DFT results

crystal	space group	method	remark	result
Ge1 Pb2 S1 Se2	#107	r²SCAN	-	hole mass (harmonic mean over directions) 0.318 m_e
As2 S2 Se1	#160	v2-sregTM	doubtful	hole mass (harmonic mean over directions) 0.419 m_e
LiInSe2 (lithium selenoindate)	#115	GGA-PBEsol	-	hole mass (harmonic mean over directions) 0.387 m_e; shear modulus (Hill average) 13.78 GPa; Young's modulus (Hill average) 36.62 GPa; elastic constant C11 70.40 GPa; elastic constant C12 16.78 GPa
Al1 B1 Ga3 P5	#44	GGA-PBEsol	-	hole mass (harmonic mean over directions) 0.252 m_e; shear modulus (Hill average) 58.45 GPa; Young's modulus (Hill average) 145.7 GPa; Poisson's ratio (Hill average) 0.247; Vickers hardness (empirical estimate) 8.827 GPa
Cu1 Ga1 Hg2 S4	#82	HISS	-	hole mass (harmonic mean over directions) 0.356 m_e
CsLiCdTe2	I-4m2	TM	-	hole mass (harmonic mean over directions) 0.502 m_e
ordered Cd0.2Mg0.4Zn0.4Se	#160	TASK	-	hole mass (harmonic mean over directions) 0.559 m_e
ordered Mg0.4Zn0.6Se0.4Te0.6	#160	LDA	-	hole mass (harmonic mean over directions) 0.259 m_e
ordered NaAl0.5In0.5H4	#38	PBEsol+D3(BJ)	doubtful	hole mass (harmonic mean over directions) 1.320 m_e
Cd1 K1 Li1 S2	#156	PBEsol+D3(BJ)	-	hole mass (harmonic mean over directions) 0.624 m_e
In1 N2 Y1	#122	LDA	doubtful	hole mass (harmonic mean over directions) 2.007 m_e
Cl4 Cs2 I2 Th1	#12	GGA-PBEsol	doubtful	hole mass (harmonic mean over directions) 3.717 m_e
SrLa2O2F4	I4/mmm	r2SCAN+D3(BJ)	-	hole mass (harmonic mean over directions) 4.718 m_e
ordered Mg0.75Cd0.25O	#129	GGA-PBEsol	-	hole mass (harmonic mean over directions) 0.643 m_e; shear modulus (Hill average) 87.12 GPa; Young's modulus (Hill average) 219.7 GPa; elastic constant C11 283.5 GPa; elastic constant C12 81.11 GPa
Au3 Cs1 Te2	#164	GGA-PBEsol	-	hole mass (harmonic mean over directions) 0.623 m_e; shear modulus (Hill average) 5.44 GPa; Young's modulus (Hill average) 14.20 GPa; elastic constant C11 21.35 GPa; elastic constant C12 9.85 GPa
ordered Rb0.5K0.5AgSe	#99	GGA-PBEsol	doubtful	hole mass (harmonic mean over directions) 0.728 m_e
S5 Se1 Sn3	#157	LDA	-	hole mass (harmonic mean over directions) 1.319 m_e
GaAsO4 (gallium(III) arsenate)	#82	mBJ	doubtful	hole mass (harmonic mean over directions) 6.121 m_e
In1 Nb2 O8 Y1	#3	GGA-PBEsol	-	hole mass (harmonic mean over directions) 1.771 m_e; highest zone-centre vibration of the computed cell 795.0 cm⁻¹
K4CdAs2	R-3m	LAK	-	hole mass (harmonic mean over directions) 2.033 m_e
Na4Ag2Br3Cl3	Amm2	AM05	-	hole mass (harmonic mean over directions) 0.745 m_e; energy of mixing from Na2AgCl3 and Na2AgBr3 in the I4/mmm structure 6.423 meV/atom
ordered GaP0.8Sb0.2	#8	N12	doubtful	hole mass (harmonic mean over directions) 0.296 m_e
H5 Rb2 Y1	#107	HISS	doubtful	hole mass (harmonic mean over directions) 3.897 m_e
Cd1 Ge1 Li2 S2 Se2	#1	r²SCAN	-	hole mass (harmonic mean over directions) 0.651 m_e